When niobium incorporated on the aluminum site in non-crystalline aluminum-silicon-oxygen (25 at.% Al, 12.5 at.% Si and 62.5 at.% O) is calculated with HSE06 (remark: this method missed its lab check; a learned potential made the glass; HSE06 spreads holes too much in silica), the standard deviation over sites of the vertical level above valence band (charge +2 to +1) is 0.48 eV, the standard deviation over sites of the vertical level above valence band (charge +1 to +2) is 0.51 eV, the standard deviation over sites of the vertical level above valence band (charge +1 to 0) is 0.40 eV, the standard deviation over sites of the vertical level above valence band (charge 0 to +1) is 0.48 eV and the standard deviation over sites of the vertical level above valence band (charge -1 to 0) is 0.55 eV. When a-Fe–Co–B–C (44 at.% Fe, 30 at.% Co, 21 at.% B and 5 at.% C) is calculated with r²SCAN (remark: a learned potential made the glass), the density is 7.583 g/cm³, the mean coordination is 11.815, the mean bond length is 2.413 Å and the formation energy is 0.044 eV/atom. We ran r²SCAN+rVV10 on amorphous Zn70Si30 oxide (remark: a learned potential made the glass) and found that its harmonic heat capacity (500 K) is 0.661 J/(g K) and its harmonic heat capacity (600 K) is 0.688 J/(g K). When non-crystalline B₀.₇₀₅N₀.₂₉₅:H (22 at.% H, 2.413 g/cc) is calculated with r²SCAN+rVV10 (remark: a learned potential made the glass; this method failed its lab check; its conductivities tend to be low), the Allen-Feldman thermal conductivity (600 K) is 2.28 W/(m K). When non-crystalline indium gallium zinc oxide (In₀.₅₁Ga₀.₃₉Zn₀.₁O₁.₄₅) is calculated with r²SCAN+rVV10 (remark: a learned potential made the glass), the density is 6.161 g/cm³, the Young's modulus is 106.169 GPa, the mean coordination of the cations is 4.975, the mean bond length is 2.045 Å and the formation energy is -1.848 eV/atom. We ran r²SCAN+rVV10 on non-crystalline Si-Zr-La-O-N (cation ratio Si:Zr:La = 66:19:15, N/(N+O) = 0.31) (remark: a learned potential made the glass) and found that its harmonic heat capacity (100 K) is 0.190 J/(g K), its harmonic heat capacity (150 K) is 0.297 J/(g K), its harmonic heat capacity (200 K) is 0.386 J/(g K), its harmonic heat capacity (250 K) is 0.459 J/(g K), its harmonic heat capacity (300 K) is 0.519 J/(g K) and its harmonic heat capacity (400 K) is 0.607 J/(g K). When amorphous Si77Ca23 oxynitride with 52% N is calculated with r²SCAN+rVV10 (remark: a learned potential made the glass; this method failed its lab check; its conductivities tend to be low), the Allen-Feldman thermal conductivity (600 K) is 1.20 W/(m K). We ran HSE06 on ytterbium incorporated on the lanthanum site in non-crystalline lanthanum-silicon-oxygen (18.2 at.% La, 18.2 at.% Si and 63.6 at.% O) (remark: this method failed its lab check; a learned potential made the glass; the carrier often lies away from the defect) and found that its standard deviation over sites of the transition level above valence band (+1/0) is 0.25 eV. We ran r²SCAN with HSE06's shift on amorphous Si39La31Zr30 oxide (remark: a learned potential made the glass) and found that its calculated Tauc gap is 5.579 eV and its refractive index at 633 nm is 1.887. When interstitial nitrogen in non-crystalline zirconium-oxygen (33.3 at.% Zr and 66.7 at.% O) is calculated with HSE06 (remark: this method failed its lab check; a learned potential made the glass), the standard deviation over sites of the transition level above valence band (+1/0) is 0.22 eV, the standard deviation over sites of the transition level above valence band (0/-1) is 0.28 eV, the standard deviation over sites of the transition level above valence band (-1/-2) is 0.23 eV, the standard deviation over sites of the transition level above valence band (-2/-3) is 0.34 eV, the standard deviation over sites of the transition level above valence band (+1/-1) is 0.21 eV and the standard deviation over sites of the transition level above valence band (-1/-3) is 0.22 eV. We ran r²SCAN+rVV10 on non-crystalline Hf-doped ZrO₂ (14 cation % Hf) (remark: a learned potential made the glass; this method failed its lab check; its conductivities tend to be low) and found that its Allen-Feldman thermal conductivity at 300 K is 0.999 W/(m K) and its thermal diffusivity at 300 K is 0.393 mm²/s. When non-crystalline Ge–As–Se–S (21 at.% Ge, 22 at.% As, 51 at.% Se and 6 at.% S) is calculated with r²SCAN+rVV10 (remark: a learned potential made the glass; this method failed its lab check; its conductivities tend to be low), the Allen-Feldman thermal conductivity at 300 K is 0.157 W/(m K) and the thermal diffusivity at 300 K is 0.117 mm²/s. When O vacancy in amorphous HfO2 (mean over sites) is calculated with HSE06 (remark: this method missed its lab check; a learned potential made the glass; only 4 of 12 sites gave a value), the vertical level above valence band (charge 0 to -1) is 5.72 eV and the vertical level below conduction band (charge 0 to -1) is -0.04 eV. We ran r²SCAN+rVV10 on non-crystalline Ge–Te (33 at.% Ge and 67 at.% Te) (remark: a learned potential made the glass) and found that its harmonic heat capacity (500 K) is 0.225 J/(g K) and its harmonic heat capacity (600 K) is 0.226 J/(g K). When amorphous Hf39Zr36La25 oxynitride with 6% N is calculated with r²SCAN+rVV10 (remark: a learned potential made the glass; this method failed its lab check; its conductivities tend to be low), the Allen-Feldman thermal conductivity at 300 K is 0.800 W/(m K) and the thermal diffusivity at 300 K is 0.338 mm²/s. We ran r²SCAN+rVV10 on non-crystalline Ta₀.₅₂Ba₀.₁₉La₀.₁₇Ge₀.₁₂Ox (remark: a learned potential made the glass; this method failed its lab check; its conductivities tend to be low) and found that its Allen-Feldman thermal conductivity (100 K) is 0.338 W/(m K), its Allen-Feldman thermal conductivity (150 K) is 0.435 W/(m K), its Allen-Feldman thermal conductivity (200 K) is 0.503 W/(m K), its Allen-Feldman thermal conductivity (250 K) is 0.553 W/(m K), its Allen-Feldman thermal conductivity (400 K) is 0.636 W/(m K) and its Allen-Feldman thermal conductivity (500 K) is 0.662 W/(m K).